Computed values

r²SCAN+rVV10 run on bare Cu(111) surface, reaction Hf(OtBu)4 → C16H35HfO4* + H* (by C-H scission; Hf(OtBu)4 = tetrakis(tert-butoxo)hafnium) at a full inhibitor layer of 3-hexyne (bound by hexyne → C6H9* + ½ H2; 2.7 per nm²), less one molecule per cell,, A = 1.48 nm² per cell (remark: the inhibitors move aside, over an unknown barrier) finished: Bader atomic charge of the Cu atom taking part in the reaction, at the transition state = 0.16 e, Bader atomic charge of the C atom taking part in the reaction, at the transition state = -0.19 e, Bader atomic charge of the H atom taking part in the reaction, at the transition state = -0.12 e